Simulation summary

compound  system  theory  remark  electron affinity from the bulk CBM, averaged over both surfaces [eV]
a free-standing (-101) film of 8 cation layers cut from monoclinic (P21/c) HfO2  with 1 × (O replaced by NH) on each face per 35 Å² cell  one-shot HSE06 on r²SCAN+rVV10 orbitals and geometries  not checked against measurements; sensitive to the arrangement of H; the k-mesh can miss a band edge  1.38